DFT results

- bare Cu(111) versus AlN(0001), with NH2 on three in four of the top Al atoms and NH3 on the rest, initial uptake of HfCl4 after the inhibitor acetic acid (100 Pa; a full layer wherever it stays), precursor at 10 Pa: transition-state theory on rev-vdW-DF2//r2SCAN+rVV10 (no better than guessing on published processes) (remark: this method missed its lab check on sticking probabilities; first steps on ideal surfaces, not a film's selectivity; the limits are for a further step that takes 1 s or no time; this approach missed its lab check on selectivity; uptake on Cu(111) is rough) lower bound on log10 of the ratio of uptake rates, Cu(111) to AlN, at 350 °C -8.9, upper limit of log10(R_Cu(111)/R_AlN) for uptake at 350 °C 2.1